DFT results

crystal & system & functional & remark & log10 of the uptake rate on TiN(100) over that on Si3N4 at 150 °C & log10 of the uptake rate on TiN(100) over that on Si3N4 at 250 °C & log10 of the uptake rate on TiN(100) over that on Si3N4 at 350 °C \\
\hline
clean TiN(100) vs. amorphous Si3N4 (4.3 NH2/nm², 4.3 NH/nm²) & initial uptake of bis(ethylcyclopentadienyl)ruthenium after the inhibitor hexafluoroacetylacetone (enol) (100 Pa; a full layer wherever it stays), precursor pressure of 10 Pa & transition-state theory on rev-vdW-DF2//r²SCAN+rVV10 (no better than guessing on published processes) & this method missed its lab check on sticking probabilities; first steps on ideal surfaces, not a film's selectivity; one patch of a glass that a learned potential made; the slab has a lower form; this approach missed its lab check on selectivity; uptake on TiN(100) may be too low & -0.7 & -1.5 & -1.9 \\